Computed values

- Hf₂Zr₂C₂SeS in P6̄m2, #187, P6̄m2 chemical order, 37% hetero-pairs: hybrid DFT (HSE06) (remark: doubtful: it includes the strain energy of another functional's geometry) total energy minus that of the P6̄m2 configuration in which 32% of pairs are unlike 1.164 meV atom⁻¹